First-principles data

WC predicts that AlSiP3(100) surface [#62] (5.9-Å-thick slab) (remark: doubtful: the cells may differ in a second way, such as a distortion that only some of them made, so their differences needn't come from the stated change) has a computed band-gap energy of 1.15 eV.

HSE06 gives RuLiRbF6(11-20) surface [#149] (10.6-Å-thick slab) a computed band-gap energy of 1.89 eV.

HSE06 predicts that IrLi4O5(001) surface [#87] (7.8-Å-thick slab) has a computed band-gap energy of 0.00 eV.

r²SCAN predicts that the (100) surface of BaRu2Ge2 [Fddd] (6.3 Å film) has a computed band-gap energy of 0.00 eV.

HSE06 gives In2SeS(100) surface [#10] (13.9-Å-thick slab) a computed band-gap energy of 0.00 eV.

PBEsol+DMFT gives AlNb2Ta(110) surface [#123] (7.2-Å-thick slab) a computed band-gap energy of 0.00 eV.

HSE06 predicts that FeTi2Si2 [C2/m] has a computed band-gap energy of 0.00 eV.

HSE06+D3(BJ) gives AlS [#12] a computed band-gap energy of 2.07 eV.